Simulation summary

With r2SCAN meta-GGA, we obtain for K$_2$CuMnS$_4$ (Fddd, #70) a mean Bader charge (K) of 0.84 e, a mean Bader charge (Cu) of 0.57 e, a mean Bader charge (Mn) of 1.15 e and a mean Bader charge (S) of -0.85 e.
With r2SCAN meta-GGA, we obtain for Sr2CuGa (P21/m) a mean Bader charge (Sr) of 1.25 e, a mean Bader charge (Cu) of -1.09 e and a mean Bader charge (Ga) of -1.41 e.
Calculations on Tl$_3$SrNi$_2$F$_9$ (P$\bar{3}$m1, #164) with r²SCAN+U yield a mean Bader charge (Tl) of 0.87 e, a mean Bader charge (Sr) of 1.70 e, a mean Bader charge (Ni) of 1.49 e and a mean Bader charge (F) of -0.81 e.
With r²SCAN+rVV10, we obtain for K$_2$Cu$_2$HgCl$_6$ (C2/m, #12) a mean Bader charge (K) of 0.88 e, a mean Bader charge (Cu) of 0.61 e, a mean Bader charge (Hg) of 0.90 e and a mean Bader charge (Cl) of -0.65 e.